Calculated properties

r2SCAN predicts that the (10-1) face of monoclinic Zr2NiP [P2_1/m] (terminated by 2 Zr, with NiP beneath) has a work function Φ of 3.05 eV.
r2SCAN predicts that the (100) surface of Pd2Sn [Pnma] (ending in Pd over Pd and Sn) has a Δz of surface Pd (positive away from the slab center) of -0.29 Å.
DD-RSH-CAM predicts that the v_P defect in rhombohedral KZn4P3 [R-3m] (direct coordinates 0 0 0.27, Wyckoff symbol 6c) (remark: further charges may be stable) has a trap level E_t − E_v (1+/0) of 1.41 eV and a trap depth E_c − E_t (1+/0) of 0.00 eV.
HSE06 predicts that the (11-20) face of double perovskite La2CoFeO6 [R-3] (terminated by 2 O, with O beneath, from the bulk band edges) has an electron affinity of 3.63 eV.
r²SCAN+rVV10 gives the (001) face of tetragonal AlPSe4 [P-42c] (terminated by 2 Se, with AlP beneath) a Δz of surface Se (positive away from the slab center) of 0.02 Å.
r2SCAN predicts that the (210) face of orthorhombic CsLiCdP2O7 [Pmc2_1] (terminated by a half layer of O, with a half layer of Cs2Li4O4, a half layer of O and O beneath, from the bulk band edges) has an electron affinity of 2.44 eV.
r2SCAN predicts that the (001) face of monoclinic CaIrO4 [P2_1] (Ca-terminated, with 2 O beneath) has a work function Φ of 3.18 eV.
HSE06 gives the (112) face of triclinic ordered CuGa0.75Al0.25Se2 [P1] (Cu2Ga2Se4-terminated, with Cu2GaAlSe4 beneath, from the bulk band edges) an electron affinity of 4.13 eV.
HSE06 gives the Li_Mg defect in triclinic magnesium disulfate [P-1] (crystallographic site 1a located at 0, 0, 0) (remark: further charges may be stable) a trap level E_t − E_v (0/1−) of 0.78 eV and a trap depth E_c − E_t (0/1−) of 7.08 eV.
HSE06 gives the Ga_i–In_Ga complex in hexagonal gallium mononitride a defect magnetic moment μ in the q = +3 state of 0 μ_B and a defect magnetic moment μ in the q = +1 state of 0 μ_B.
HSE06 predicts that the Pb_i defect in triclinic Pb6B10O21 [P-1] has a trap level E_t − E_v (1−/2−) of 3.42 eV and a trap depth E_c − E_t (1−/2−) of 0.94 eV.
HSE06 predicts that the O_i defect in orthorhombic BaSbO(BO3) [Pnma] (remark: further charges may be stable) has a trap level E_t − E_v (0/2−) of 2.63 eV and a trap depth E_c − E_t (0/2−) of 2.20 eV.
r²SCAN+rVV10 with HSE06 band edges predicts that the F_O defect in alpha-hafnium molybdate (most favourable growth environment for this defect, position 12i, (x, y, z) = (0.05, 0.36, 0.8)) (remark: further charges may be stable) has a formation energy at the VBM for charge state +1 of -2.51 eV and a formation energy at the VBM for charge state 0 of 1.24 eV.
r2SCAN predicts that the v_C⁰ defect in cubic Ti4CN3 [Pm-3m] (C-rich chemical potentials) has an unrelaxed defect formation energy of 1.25 eV and a variation of the total magnetic moment of 0.0 μ_B.
r2SCAN predicts that the (10-1) face of monoclinic Pu3Si2 [P2_1/c] (Pu-terminated, with Pu and 2 Si beneath) has a work function Φ of 3.04 eV.
r²SCAN+rVV10 predicts that the (001) face of orthorhombic cupric telluride (Te-terminated, with Cu beneath) has a Δz of surface Te (positive away from the slab center) of 0.01 Å.
r2SCAN gives the (110) face of cubic Zr6ZnSn [Pm-3] (terminated by 2 Zr, with 2 Zr and 2 Zr beneath) a work function Φ of 3.37 eV.
HSE06 gives the (010) surface of Sn2IF3 [Cmcm] (ending in half a plane of I over 2 Sn, from the bulk band edges) an ionisation energy of 6.35 eV.
HSE06 predicts that the (001) face of orthorhombic thallium monoiodide (TlI-terminated, with TlI beneath, from the bulk band edges) has an electron affinity of 3.13 eV. When TlI (Cmcm) is measured, the electron affinity is 3 eV (p-type).
r²SCAN with HSE06 band edges gives O vacancy in YOF [P21/c] (in the growth that favours it most) (remark: further charges may be stable) a formation energy at the VBM for charge state +2 of -7.08 eV, a formation energy at the VBM for charge state +1 of -3.76 eV, a formation energy at the VBM for charge state 0 of 0.65 eV, a formation energy at the VBM for charge state -1 of 6.74 eV and a formation energy at the VBM for charge state -2 of 13.04 eV.
r2SCAN gives the (310) face of monoclinic Bi2(SO4)(TeO3)2 [C2/c] (Bi-terminated, with BiO beneath) a γ_surf of 0.32 J m⁻².
HSE06 predicts that the (11-20) face of rhombohedral Y6MoO12 [R-3] (Y-terminated, with O beneath, from the bulk band edges) has an ionisation energy of 4.92 eV.
r²SCAN+rVV10 gives the (110) face of orthorhombic CdSb2 [Pna2_1] (Cd-terminated, with CdSb2 beneath) a scalar surface stress ½ Tr f (positive if tensile) of 0.2 N/m.
r²SCAN on a learned potential's paths gives lanthanum vacancy migration in orthorhombic lanthanum scandium oxide (ion charge: 3, path: the easiest that leads in all three directions) a migration barrier E_m for 3D percolation of 3.45 eV.
r²SCAN+rVV10 gives the (100) face of rocksalt terbium monoantimonide (TbSb-terminated, with TbSb beneath) a work function Φ of 4.16 eV.
r²SCAN+rVV10 gives the v_Ba⁰ defect in cubic BaPtAs (Ba-rich chemical potentials) an unrelaxed defect formation energy of 3.64 eV and a variation of the total magnetic moment of 0.0 μ_B.
r2SCAN gives the (201) surface of Y2Be2GeO7 [P-421m] (ending in 2 O over O, from the bulk band edges) an ionisation energy of 6.84 eV.
r2SCAN predicts that the (01-12) surface of Fe3SnGe [R-3m] (ending in FeGe over 2 Fe) has a local magnetic moment of the topmost Fe atoms of 2.81 μ_B.
PBE0 predicts that the H_i–N_O complex in C-type scandium sesquioxide has a metastable trap level E_t − E_v (3+/2+) of 1.74 eV.
r²SCAN with HSE06 band edges gives Al on Mg's site in CaMgGe [Pnma] (remark: further charges may be stable) a trap level E_t − E_v (1+/0) of 0.28 eV and a trap depth E_c − E_t (1+/0) of 0.01 eV.
HSE06 predicts that the Cl_O defect in cubic calcium indium oxide [Fd-3m] has a trap level E_t − E_v (1+/0) of 3.51 eV and a trap depth E_c − E_t (1+/0) of 0.05 eV.
PBE0 predicts that the Zn_Ga–Zn_Ga complex in β-gallium sesquioxide [C2/m] has a trap level E_t − E_v (0/1−) of 1.71 eV and a trap level E_t − E_v (1−/2−) of 2.09 eV.